| Compound | Space group | System | Functional | Remark | ΔE$_{sub}$ [eV] |
|---|---|---|---|---|---|
| Sc5Si3 | P63/mcm | In substituting for Sc (8-fold site), 1 in 30 | LDA | doubtful: it includes the strain energy of another functional's geometry | 1.55 |
| β-B$_{3}$Si | - | nickel dopant on a silicon site (Ni$_{\mathrm{Si}}$) (site 1 of 2), 1 in 8 | MACE-MPA-0 (machine-learned potential) | - | 1.12 |
| Ti4VN4 | I4/m | Nb substituting for V, 1 in 4 | HSE06 | doubtful: it includes the strain energy of another functional's geometry | 0.16 |
| Pd$_{4}$NiCuSn$_{2}$ | Pmmm, No. 47 | silver dopant on a nickel site (Ag$_{\mathrm{Ni}}$), 1 in 4 | MS1 | doubtful: it includes the strain energy of another functional's geometry | 0.49 |
| Mg$_{9}$InSn$_{2}$ | P4/mmm, No. 123 | zinc dopant on an indium site (Zn$_{\mathrm{In}}$), 1 in 4 | HSE06 | doubtful: it includes the strain energy of another functional's geometry | 0.43 |
| selenium | Pm$\bar{3}$m, No. 221 | iodine on a lattice site (I$_{\mathrm{Se}}$), 1 in 32 | PBEsol | doubtful | 0.26 |
| β-copper(II) orthovanadate | - | tantalum dopant on a vanadium site (Ta$_{\mathrm{V}}$), 1 in 4 | r2SCAN | not the ground state | -1.04 |
| Cu3AsS4 | P-43m | Pb substituting for As, 1 in 4 | PET-MAD-S 1.6 (machine-learned potential) | - | -0.43 |